DFT results

1. Sc₃SbTe (#62): DFT (PBEsol) E_f -0.97 eV atom⁻¹
2. KNaSrTaO4F (P21/c): r2SCAN meta-GGA E_f -2.95 eV atom⁻¹
3. lanthanum oxycarbonate (#15): r²SCAN+D4 E_f -3.09 eV atom⁻¹
4. graphitic zinc oxide: HSE06 hybrid DFT E_f -1.48 eV atom⁻¹ [experiment: ZnO (hexagonal, P63mc): formation enthalpy -348 kJ/mol (293 K)]
5. Zr3C2Te (P-3m1): r2SCAN meta-GGA E_f -0.98 eV atom⁻¹
6. Co₇Ge₂ (#12): r2SCAN meta-GGA E_f 0.05 eV atom⁻¹
7. Nd₄Ti₂₆N₃₉ (#12): r2SCAN meta-GGA E_f -1.64 eV atom⁻¹
8. CdIn2Se4 (P-42m): r²SCAN+rVV10 E_f -0.71 eV atom⁻¹
9. ThSi2N4 (Pnma): r2SCAN meta-GGA E_f -0.99 eV atom⁻¹
10. GaAl₃SbAs₃ (#25): HSE06 hybrid DFT E_f -0.48 eV atom⁻¹
11. Ba₂La₂Bi₃ (#166): r²SCAN+rVV10 E_f -1.08 eV atom⁻¹
12. TlHf2N3 (P-3m1): r2SCAN meta-GGA E_f -1.35 eV atom⁻¹
13. Co₃PtO (#166): r2SCAN meta-GGA E_f -0.19 eV atom⁻¹
14. TlSbO3 (R-3): rev-vdW-DF2 E_f -1.32 eV atom⁻¹
15. Ga₂AlSe₂S₂ (#58): r²SCAN+rVV10 E_f -0.85 eV atom⁻¹
16. PbPa2O6 (I4/mmm): r2SCAN meta-GGA E_f -3.30 eV atom⁻¹
17. GaAlO₃ (#161): r2SCAN meta-GGA E_f -2.68 eV atom⁻¹
18. RbHf₇Nb₂N₁₀ (#166): r2SCAN meta-GGA E_f -1.65 eV atom⁻¹
19. WMo₂C₂O₂ (#166): DFT (PBEsol) E_f -0.98 eV atom⁻¹
20. SrBe₄O₅ (#5): HSEsol E_f -2.91 eV atom⁻¹
21. Ag2AuF (R3m): r2SCAN meta-GGA E_f -0.53 eV atom⁻¹
22. Ca₈Ga₂As₂Se₇ (#164): r²SCAN+rVV10 E_f -1.92 eV atom⁻¹
23. Mn₅Sc₃Ti₄O₁₆ (#6): r2SCAN meta-GGA E_f -2.92 eV atom⁻¹
24. Sc₁₃N₁₅ (#123): r2SCAN meta-GGA E_f -1.98 eV atom⁻¹